Computed values

At the RPBE//rev-vdW-DF2 level, the reaction NH* → H* + N* on Mo(110) precovered with 7.1 NH per nm² (1.12 nm² cell) (remark: not checked against measurements; the layer rearranges into a higher form than its reference, and a lower one may exist; the layer has a lower arrangement that the search missed; the search may have missed a lower arrangement of the layer) shows a reaction energy (each species adsorbed separately) of -0.16 eV. According to rev-vdW-DF2, (CH3)3CN on Si-terminated Mo5Si3(110) has a net Bader charge on the adsorbate of -1.16 e, a work function change on adsorption (one adsorbate per 1.01 nm²) of -0.57 eV and a highest harmonic wavenumber of the adsorbate of 3012 cm-1. At the r2SCAN level, an ordered alloy with Si substituting for 1 of 8 Ge atoms in Ge in Fd-3m (neutral Ge7Si supercell, space group P-43m, (111)[11-2] shear, all other stress components relaxed) shows a volume change (at 1.4% shear strain) of 0.0 %, a volume change (at 3.5% shear strain) of 0.0 %, a volume change (at 7% shear strain) of 0.0 %, a volume change (at 10.5% shear strain) of -0.1 %, a volume change (at 14% shear strain) of -0.2 % and a volume change (at 17.5% shear strain) of -0.4 %. According to transition-state theory with Eckart tunneling on r²SCAN-D4//ωB97X-D3(BJ), the bimolecular oxidative-addition reaction between Ru(CH2CHCHCH2)(CO)2(g) and SiH2Cl2(g) producing Ru(CH2CHCHCH2)(SiH2Cl)Cl(CO)2(g) (remark: the same calculation in ωB97M-V missed its lab check on rates; overstated, as the saddle lies below the reactants; may be far slower at low pressure) has a log10 of the rate constant in cm³ molecule⁻¹ s⁻¹ (100 °C, high-pressure limit) of -15.2, a log10 of the rate constant in cm³ molecule⁻¹ s⁻¹ (200 °C, high-pressure limit) of -15.4, a log10 of the rate constant in cm³ molecule⁻¹ s⁻¹ (300 °C, high-pressure limit) of -15.5 and a log10 of the rate constant in cm³ molecule⁻¹ s⁻¹ (400 °C, high-pressure limit) of -15.6. According to PW6B95-D3(BJ)//ωB97X-D3(BJ), the gas-phase silylation Ir(acac)(CO)2 + SiH4 → Ir(SiH3)(CO)2 + Hacac (Hacac: acetylacetone (enol), acac: acetylacetonate) (remark: not checked against measurements) has a transition-state enthalpy at 298 K (relative to the separated reactants, singlet path, step 1 of 2) of 62.6 kJ/mol. At the r²SCAN+rVV10 level, the P21/c monoclinic phase of HfO2 with Si dopants occupying 12.5% of cation sites (fully relaxed Hf28Si4O64 supercell, one special quasi-random structure) (remark: the monoclinic phase is strongly distorted) shows a mean static permittivity (at fixed strain) of 19.5, a lowest principal static permittivity (at fixed strain) of 15.0, a middle principal static permittivity (at fixed strain) of 19.9 and a highest principal static permittivity (at fixed strain) of 23.7. At the r2SCAN level, oxygen at an interstitial site in zinc-blende GaAs in F-43m (charge 0, atom: Ga with 1 O at 1.83 Å and 3 As at 2.42 to 2.43 Å, 1.8 Å from the defect) shows a Bader charge of Ga (ground state) of 0.94 e and a change in the Bader charge of Ga (from the perfect crystal) of 0.27 e. At the r²SCAN+rVV10 level, the etch step (*Ge)2(*SiH)GeH + H2O2(g) → (*Ge)(*SiH)GeH(OH) + *Ge(OH) (H2O2 breaking the Ge-Ge back bond) on 2×1-reconstructed Si0.5Ge0.5(100) surface, one H per dimer atom (1.22 nm^2 surface supercell) (remark: this method missed its lab check on barriers; a higher saddle may lie on the way; a lower path may exist; a structure isn't fully relaxed; one random arrangement of the alloy; other bonds change too; the etchant has already bound at the start; the saddle may be that of another motion) shows an activation barrier (from an intermediate) of 3.83 eV and a transition-state energy (relative to the separated reactants) of 0.32 eV. At the RPBE level, In on Al's site in RuAl in Pm-3m (remark: not checked against measurements) shows a formation energy relative to that of In's most stable site (extreme Ru-rich limit, where a native defect costs no energy) of 0.00 eV, a formation energy relative to that of In's most stable site (extreme Al-rich limit, where a native defect costs no energy) of 1.03 eV and a formation energy relative to that of In's most stable site (chemical potentials midway between their two extremes) of 0.00 eV. According to r2SCAN, Sr3Tl5 in Cmcm (r2SCAN structure, axes b < a < c) has a ballistic conductance per area (across the (001) plane) of 0.271 ×10¹⁵ S/m², a ballistic conductance per area (across the (100) plane) of 0.226 ×10¹⁵ S/m², a ballistic conductance per area (across the (010) plane) of 0.221 ×10¹⁵ S/m², a ballistic conductance per area (across the (110) plane) of 0.238 ×10¹⁵ S/m², a ballistic conductance per area (across the (101) plane) of 0.250 ×10¹⁵ S/m² and a ballistic conductance per area (across the (011) plane) of 0.253 ×10¹⁵ S/m². At the HSE06 level, O vacancy with added N near the amorphous Al2O3/amorphous InGaZn4O7 interface (5.2 Å deep in a-Al2O3, measured from interface 1) (remark: one site in one model; shallow levels aren't counted) shows a stable charge with the Fermi level at the VBM of amorphous InGaZn4O7 of 1 e and a stable charge with the Fermi level at the CBM of amorphous InGaZn4O7 of -1 e. At the ωB97M-V//r²SCAN+rVV10 level, benzaldehyde adsorbed on amorphous SiO2 with 2.1 OSiMe3 and 2.1 OH per nm² (intact molecule, surface coverage 0.69 nm^-2) (remark: not checked against measurements; one small patch, and a learned potential made the glass; the surface is metastable, as it has a lower form; at best metastable, as a reacted form is lower in r2SCAN+rVV10) shows an adsorption energy (negative if bound) of -0.82 eV. According to r2SCAN, phosphorus on the silicon site adjacent to a vacancy on the nitrogen sublattice in β-Si3N4 (charge state +2, at the N site coordinated by 3 Si at 1.73–1.74 Å) (remark: such values missed their lab check) has an initial-state N 1s binding-energy shift from the perfect crystal (one atom 3.5 Å from the defect's centre) of 1.17 eV, an initial-state N 1s binding-energy shift from the perfect crystal (one atom 3.6 Å from the defect's centre) of 1.15 eV and an initial-state N 1s binding-energy shift from the perfect crystal (one atom 5.1 Å from the defect's centre) of 2.36 eV. At the r²SCAN ΔSCF on r²SCAN+rVV10 geometries level, an F atom (bonded to Mo; F-Mo 1.82 Å; one of 2 alike) of intact adsorbed MoF6 on bare monoclinic HfO2(-111) (coverage 0.76 per nm²) (remark: its lab check passed, but had no case like this; at best metastable, as a reacted form is lower; less sure, as electrons probably drifted into a level that the hole pulls down) shows a core-level F 1s binding energy (from the vacuum level of the adsorbate-free surface, calibrated to one measured line) of 690.90 eV. At the r²SCAN+rVV10 level, the reaction W(CO)6 → W(CO)5* + CO* (dissociative adsorption) on bare W(110) (1.13 nm² cell) (remark: this method missed its lab check on barriers; a barrierless path may exist; a higher saddle may lie on the way; a lower path may exist; the saddle covers only a later part of the step) shows an activation barrier (from the start of the path) of 0.24 eV, a transition-state energy (relative to the separated reactants) of -5.30 eV and a reverse barrier of 0.66 eV. According to rev-vdW-DF2, O-precovered Ir(111) (7.8 O per nm²) with adsorbed NH2 (cell cross-section 1.03 nm^2) has a shortest bond from adsorbate N to surface Ir of 2.09 Å and a longest N-H bond length within the adsorbate of 1.03 Å.